Simulation summary

Crystal; System; Method; Remark; Energy of mixing from In8Se5S3 and Ga8Se5S3 as such sheets [meV/atom]
In4Ga4Se5S3; freestanding sheet; HSE03; doubtful: it includes the strain energy of another functional's geometry; 18.66